Task: estimate the ωB97X-D3(BJ) result for gaseous LuCl2⁺ (singlet, cation of: lutetium dichloride).
Answer: Hirshfeld charge on the Lu atom 1.29 e and Hirshfeld charge on each Cl atom -0.15 e

Task: estimate the ωB97X-D3(BJ) result for gaseous LuH2⁻ (singlet, anion of: lutetium dihydride).
Answer: Hirshfeld charge on the Lu atom -0.37 e and Hirshfeld charge on each H atom -0.32 e

Q: What does ωB97X-D3(BJ) give for gaseous LuMe3⁻ (doublet, anion of: trimethyllutetium)?
A: The Hirshfeld charge on the Lu atom is 0.21 e, the Hirshfeld charge on each methyl ligand is -0.40 e, the Hirshfeld spin population on the Lu atom is 0.87 and the Hirshfeld spin population on each methyl ligand is 0.04.

Q: What does ωB97X-D3(BJ) give for gaseous LuBr2 (name: lutetium dibromide)?
A: The Hirshfeld charge on the Lu atom is 0.55 e, the Hirshfeld charge on each Br atom is -0.27 e, the Hirshfeld spin population on the Lu atom is 0.93 and the Hirshfeld spin population on each Br atom is 0.04.

Q: What does ωB97X-D3(BJ) give for gaseous LuOCl⁺ (doublet, cation of: chlorooxolutetium)?
A: The Hirshfeld charge on the Lu atom is 1.37 e, the Hirshfeld charge on the O atom is -0.23 e, the Hirshfeld charge on the Cl atom is -0.14 e, the Hirshfeld spin population on the Lu atom is 0.05, the Hirshfeld spin population on the O atom is 0.92 and the Hirshfeld spin population on the Cl atom is 0.02.